Calculated properties

compound & space group & case & observed & theory & remark & result \\
\hline
GdNiAl & No. 189 & Zr dopant on a Gd site, 1 out of 9 & - & HISS & - & electronic density of states near the Fermi level (within about 0.4 eV) 0.504 states/eV per atom; degree of spin polarisation around E$_{F}$ 3.53 %; total magnetic moment per cell 59.14 μB; highest spin moment of any atom 7.162 μB \\
(11$\bar{2}$0)-oriented Mo$_{2}$GaC surface & No. 160 & d$_{slab}$ = 4.5 Å & - & HSE12 & - & vacuum work function 4.1 eV \\
Ti$_{5}$TaN$_{6}$ & No. 12 & - & - & r²SCAN+SOC & - & electronic density of states near the Fermi level (within about 0.4 eV) 0.436 states/eV per atom \\
Ge$_{2}$Si$_{3}$C$_{2}$ & No. 8 & neutral vacancy on the Ge sublattice (site 3 of 4), periodic cell with 42 atoms & - & DFT-PBEsol & - & electronic density of states near the Fermi level (within about 0.4 eV) 0.254 states/eV per atom \\
(100)-oriented U$_{2}$Ir$_{2}$Sn surface & No. 127 & d$_{slab}$ = 7.6 Å & - & DFT-PBEsol & - & specific surface energy 1.9 J m⁻² \\
Ba$_{6}$Ag$_{5}$Ga & No. 12 & Zn dopant on an Ag site (site 3 of 3), 1 out of 10 & - & DFT-HSE06 & - & ΔE$_{sub}$ 0.2 eV \\
CdAs2 & P21/c & (001) surface, 12.3 Å film & - & HSEsol & - & E$_{vac}$ − E$_{CBM}$ 4.7 eV \\
(010)-oriented CsBC$_{2}$F$_{8}$ surface & No. 11 & d$_{slab}$ = 3.8 Å & - & DFT-r2SCAN & - & ionisation energy 7.5 eV \\
HfTiS2Se2 & P2/m & - & - & vdW-DF2 & - & G$_{H}$ 18.66 GPa; VRH Young's modulus 46.68 GPa; Poisson's ratio (Hill) 0.251 \\
Ti5VN3 & Cmmm & C substituting for N (site 4 of 4), 1 in 12 & - & DFT-HSE06 & - & electronic density of states near the Fermi level (within about 0.4 eV) 0.373 states/eV per atom \\
V2O5 & P21/c & sheet, 1 layer & V2O5 (Pmmn): electron affinity 6.46 eV & LDA+U & - & E$_{vac}$ − E$_{CBM}$ 6.2 eV \\
(010)-oriented BaAu$_{2}$GeTe$_{4}$ surface & No. 23 & d$_{slab}$ = 15.9 Å & - & DFT (LDA) & - & ionisation energy 5.5 eV \\
Sc5ZrIn4 & P4/mmm & (110) surface, 7.0 Å film & - & DFT (LDA) & - & vacuum work function 3.6 eV \\
Ti2Ru3Ni2Al3 & P4mm & Pt substituting for Ni (next to 4 Al, 4 Ni, 2 Ru and 4 Ti), 1 in 8 & - & DFT-r2SCAN & - & ΔE$_{sub}$ -1.1 eV \\
WTi$_{7}$Si$_{5}$Ge$_{3}$ & No. 6 & neutral vacancy on the Ti sublattice (site 6 of 7), 32-atom cell, chemical potentials of the pure elements & - & r²SCAN-L & doubtful: it includes the strain energy of another functional's geometry & E$_{f}$ 1.8 eV \\
Sr$_{2}$AgBi & No. 225 & - & - & DFT-PBEsol & without LO-TO splitting & highest Γ-point phonon frequency 114 cm⁻¹ \\